Calculated properties

r2SCAN on r2SCAN+rVV10 geometries run on Si(100)-(2×1), with one NH2 and one H on each dimer, and every NH2 on the same side of the row, reacted N2O (split into N2 (with no bond to the surface) and O (on Si)), coverage 0.85 per nm² (remark: other products may be lower) finished: change in vacuum level on adsorption (after minus before) = -0.04 eV
r2SCAN on r2SCAN+rVV10 geometries run on H-terminated Si₀.₅Ge₀.₅(100)-(2×1) (one H per dimer atom), adsorbed product of the step Si-H* + MgCp2 → Si-Mg(C5H5)* + CpH, θ = 0.82 nm⁻² (remark: one random arrangement of the alloy; the product may have lower forms) finished: change in vacuum level on adsorption (after minus before) = -0.29 eV
r2SCAN on r2SCAN+rVV10 geometries run on amorphous Al₂O₃ with 7.2 OH groups/nm², adsorbed product of the step O-H* + Si2Cl6 → O-Si(SiCl3)Cl2* + HCl (SiCl3 = trichlorosilyl), θ = 0.90 nm⁻² (remark: one small patch, and a learned potential made the glass; the surface is metastable, as it has a lower form; the product may have lower forms) finished: change in vacuum level on adsorption (after minus before) = 0.36 eV
r2SCAN on r2SCAN+rVV10 geometries run on hydroxylated anatase TiO2(001), with 4.7 terminal OH per nm², intact adsorbed HfCl4, coverage 0.78 per nm² (remark: the real surface's full reconstruction is left out) finished: change in vacuum level on adsorption (after minus before) = 0.16 eV
r2SCAN on r2SCAN+rVV10 geometries run on hydroxylated wurtzite ZnO(0001), with 5.6 bridging OH per nm², reacted ClF3 (split into ClF2 (on O and Zn) and F (on Zn)), coverage 0.92 per nm² (remark: the slab has an unscreened polarization field; other products may be lower) finished: change in vacuum level on adsorption (after minus before) = 1.29 eV
r2SCAN on r2SCAN+rVV10 geometries run on bare m-ZrO₂(1̄11) surface, reacted SiBr4 (split into Br3Si (on O and Zr) and Br (on Zr)), θ = 0.75 nm⁻² (remark: other products may be lower) finished: change in vacuum level on adsorption (after minus before) = 0.10 eV
r2SCAN on r2SCAN+rVV10 geometries run on bare β-Si₃N₄ (0001) surface, intact adsorbed SiH2(NHtBu)2, θ = 0.67 nm⁻² (remark: the surface is metastable, as it has a lower form; partly dissociated, with a bond stretched by over 18%; at best metastable, as a reacted form is lower) finished: change in vacuum level on adsorption (after minus before) = -1.06 eV
r2SCAN on r2SCAN+rVV10 geometries run on GaN(101̄0) fully covered with Ga-NH₂ and N-H groups (one NH₂ per top Ga, one H per top N), adsorbed product of the step NH2* + N2H4 → NHNH2* + NH3, θ = 1.01 nm⁻² (remark: the product may have lower forms) finished: change in vacuum level on adsorption (after minus before) = -0.18 eV
r2SCAN on r2SCAN+rVV10 geometries run on clean AlN(101̄0), reacted MoF6 (split into F4Mo (on Al and N) and 2 × F (on Al)), θ = 1.08 nm⁻² (remark: other products may be lower) finished: change in vacuum level on adsorption (after minus before) = 1.68 eV
r2SCAN on r2SCAN+rVV10 geometries run on clean InP(110), adsorbed product of the step ZnEt2 → ZnEt* + Et*, θ = 0.68 nm⁻² (remark: the product may have lower forms) finished: change in vacuum level on adsorption (after minus before) = -0.32 eV
r2SCAN on r2SCAN+rVV10 geometries run on clean Cu₂O(111), reacted AlMe2(OiPr) (split into C4H10AlO (on Cu and O) and CH3 (on O)), θ = 0.81 nm⁻² (remark: another termination may be more stable; the surface is metastable, as it has a lower form; includes a rearrangement of the slab; other products may be lower) finished: change in vacuum level on adsorption (after minus before) = -0.77 eV
r2SCAN on r2SCAN+rVV10 geometries run on hydroxylated bixbyite In2O3(111), with 3.4 bridging OH per nm², adsorbed product of the step O-H* + InMe3 → O-InMe2* + CH4, coverage 0.56 per nm² (remark: the product may have lower forms) finished: change in vacuum level on adsorption (after minus before) = 0.26 eV